Simulation summary

GeSi3 (P3m1) by DFT-PBE => theoretical band gap 0.43 eV